DFT results

B2 LuZn (space group Pm-3m) (r2SCAN structure) was studied in DFT (r2SCAN), where its ρ₀ × λ, isotropic constant electron mean free path equals 10.9 ×10⁻¹⁶ Ω m².